formula & space group & method & remark & result \\
\hline
KTmS$_2$ (potassium thulium sulfide) & R$\bar{3}$m & HSE06 & 4f levels left out & computed energy gap 3.34 eV \\
epsilon-iron oxyhydroxide & - & HSE06 & - & computed minimum direct band gap 3.29 eV \\